Computed values

Calculations on In_Pt in SnPt2Se6 (P-3m1) (12.5% In doping) with r2SCAN+D3(BJ) yield a unit-cell parameter a of 3.778 angstrom, a lattice parameter c of 16.64 angstrom, a ⟨d⟩ from the doped site to its 6 NNs of 2.705 angstrom and a change in average atomic volume of 0.477 %.